First-principles data

[PET-MAD-S 1.6 (machine-learned potential)] Cd₂Ag₃LiGe₂S₄Se₄ (space group C2): Hill shear modulus = 15.12 GPa, E_Hill = 41.01 GPa, ν (Hill average) = 0.356, polycrystalline longitudinal sound velocity = 3.710 km s⁻¹, polycrystalline shear wave velocity = 1.755 km s⁻¹, Θ_D (elastic) = 203.3 K
[GGA-PBEsol] Pt₆MoCr (space group P6̄m2): C33 = 412.5 GPa, C44 = 65.89 GPa, maximum local spin moment = 2.767 Bohr magnetons, ν (Hill average) = 0.349, polycrystalline longitudinal sound velocity = 4.636 km s⁻¹, polycrystalline shear wave velocity = 2.235 km s⁻¹
[GGA-PBEsol] Cu₄P₃S₄ (space group P1̄), biaxially strained by -2.4% in the (001) plane, cell otherwise fixed: strain energy E_s = 8.962 meV per atom, half-trace of the in-plane stress tensor (compression negative) = -3.350 GPa
[r²SCAN] Al₄Rh₄Ir₄CdLi₃ (space group P4̄3m): atomic volume = 13.3 Å^3/atom
[SCAN] AgBGeO₄ (space group I4̄): median of the energy distribution of optical transitions = 10.68 eV
[PET-OMAD-S (machine-learned potential)] SnPdZr (space group Pnma): minimum optical phonon frequency ω_min at the Γ point (imaginary modes negative) = 58.73 cm⁻¹
[PET-MAD-S 1.6 (machine-learned potential)] Fr2PdF5 (space group P4/mmm), +1% biaxial strain in the (001) plane: strain energy E_s = 0.634 meV per atom, half-trace of the in-plane stress tensor (compression negative) = 0.472 GPa
[SOGGA] Fe₂La₃N₆ (space group I4/mmm), same cell size and shape as La₃V₂N₆: N(E) within ~0.4 eV of E_F = 0.516 states/eV per atom, degree of spin polarisation around E_F = -28.83 %, maximum local spin moment = 1.987 Bohr magnetons